When N₄Sc₃Zr (space group Pm3̄m) (spin-orbit: if heavy) is calculated with r2SCAN with the coupling to phonons, the Sommerfeld coefficient γ in r2SCAN, with any correction for spin-orbit coupling is 3.15 mJ/(mol K²). We ran Boltzmann equation in PET-MAD, on a structure that the potential relaxed and DFT didn't on CdGeN₂ (space group I4̄2d) (temperature: 300, grain: 20) and found that its mean lattice thermal conductivity at 300 K by the Boltzmann equation in a learned potential is 25.57 W/(m K), its lattice thermal conductivity in its best direction at 300 K by the Boltzmann equation in a learned potential is 26.66 W/(m K), its lattice thermal conductivity in its worst direction at 300 K by the Boltzmann equation in a learned potential is 23.39 W/(m K), its ratio of the best direction's lattice thermal conductivity to the worst's at 300 K by the Boltzmann equation in a learned potential is 1.14, its mean lattice thermal conductivity with one isotope of each element at 300 K by the Boltzmann equation in a learned potential is 26.81 W/(m K) and its mean width of the phonons, as a share of their frequency, at 300 K by the Boltzmann equation in a learned potential is 0.71 %. We ran DFT-r2SCAN on AgGaAl4 (space group Cmcm) and found that its mean ε2 of the transitions between bands from 800 to 2500 nm is 123.0, its mean absorption of a small sphere in water from 700 to 1350 nm is 1.1 μm² per μm³ and its mean absorption of a small sphere in water from 400 to 700 nm is 3.3 μm² per μm³. We ran Boltzmann equation in r2SCAN+U+rVV10 on BrClF₄V₂ (space group P2/m) (remark: without scattering by spins) and found that its lattice thermal conductivity in its worst direction at 300 K by the Boltzmann equation in r2SCAN+U is 2.18 W/(m K), its ratio of the lattice thermal conductivity in r2SCAN+U with dispersion forces at 300 K in the best direction to that in the worst is 2.2 and its mean lattice thermal conductivity at 300 K by the Boltzmann equation in r2SCAN+U is 3.16 W/(m K). When behierite (BO₄Ta) (temperature: 300, grain: 1000) is calculated with DFT-PBEsol, the lattice thermal conductivity in its best direction at 300 K by the Boltzmann equation in PBEsol is 52.25 W/(m K), the mean lattice thermal conductivity with one isotope of each element at 300 K by the Boltzmann equation in PBEsol is 46.32 W/(m K), the share of the heat-carrying phonons' scattering that is by four-phonon collisions at 300 K by the Boltzmann equation in PBEsol is 2.4 %, the free path beyond which half of the heat is carried at 300 K by the Boltzmann equation in PBEsol is 198.2 nm, the lattice thermal conductivity along a at 300 K by the Boltzmann equation in PBEsol is 43.13 W/(m K) and the lattice thermal conductivity along b at 300 K by the Boltzmann equation in PBEsol is 43.13 W/(m K). When α-TiNBr (space group Pmmn) is calculated with r2SCAN+rVV10, the density is 4.30 g/cm³, the energy above competing phases is -47 meV/atom and the cohesive energy is 5.37 eV/atom. We ran Meep, on r2SCAN on Ta5Al3 (space group P-4m2) and found that its wire-grid extinction ratio at 248 nm is 29.9 dB and its wire-grid transmittance at 248 nm is 47 %. We ran r2SCAN+U on NiO₃Sc (space group R3) and found that its density is 4.92 g/cm³.